Task: estimate the DD-PBE0 on HSE06 geometries result for the S_Si-S_Si associate in Si (charge +1, spin 1/2, about D3d symmetry, nucleus: Si with 4 Si at 2.35 to 2.36 Å, 4.51 Å from the atom with the most spin, mean of 6 alike) (remark: probably depends on the cell's size; sensitive to the k-mesh; the isotropic part lacks core polarization).
Answer: ²⁹Si a_iso -7.67 MHz and A_dip(²⁹Si) (A∥ = A_iso + 2A_dip) -0.06 MHz

Task: estimate the DD-PBE0 on HSE06 geometries result for Ta on Si's site in 4H-SiC in P63mc (4H polytype, charge -1, spin 1, on the quasi-cubic site of Si, about C3v symmetry, nucleus: Si with 4 C at 1.86 to 1.91 Å, 3.31 Å from the atom with the most spin, mean of 3 alike) (remark: the isotropic part lacks core polarization).
Answer: ²⁹Si a_iso -23.3 MHz and A_dip(²⁹Si) (A∥ = A_iso + 2A_dip) -0.69 MHz